Computed values

Ba2Au3Zn (space group Pmm2, No. 25) | r2SCAN | computed VBM–CBM gap: 0.00 eV
Sr2Ag2ZrS5 (space group C2/m) | an optimally tuned hybrid with spin-orbit coupling | computed VBM–CBM gap: 1.58 eV
Ca7CdGe16O40 (space group Cm, No. 8) | r²SCANh | computed VBM–CBM gap: 4.64 eV
γ-tungstic oxide | r2SCAN | computed VBM–CBM gap: 2.04 eV; vs measured: band gap = 2.6 eV (bulk)
orthorhombic ZnGeN2 (space group Pna21) | an optimally tuned hybrid with spin-orbit coupling | computed VBM–CBM gap: 3.54 eV; vs measured: band gap = 3.2 eV
LaFeNi8Ge4 (space group Fmm2, No. 42) | r2SCAN | computed VBM–CBM gap: 0.00 eV
Au2CdBi (space group P4/mmm) | r2SCAN | computed VBM–CBM gap: 0.00 eV
Hf24CrSi15 (space group Imm2) | r2SCAN | computed VBM–CBM gap: 0.00 eV